DFT results

Formula	Case	Functional	Remark	Areal density of contacts from the film's O to the electrode's Ru [per nm²]	Shortest length of contacts from the film's O to the electrode's Ru [Å]	Mean length of contacts from the film's O to the electrode's Ru [Å]	Areal density of contacts from the film's Ca to the electrode's O [per nm²]	Shortest length of contacts from the film's Ca to the electrode's O [Å]	Mean length of contacts from the film's Ca to the electrode's O [Å]
short-circuited thin-film capacitor of (001)-oriented P4mm BaTiO3 contacted by the RuO2 planes of two SrRuO3(001) electrodes	17 cation planes thick, ending in BaO, cubic perovskite SrRuO3 strained to fit the film, abrupt single-domain model, with Ca in place of all the outermost cations at its top interface, polarized away from the top interface, at the interface that the polarization points away from	r²SCAN+rVV10	not checked against measurements	6.4	1.90	1.90	25.4	2.83	2.83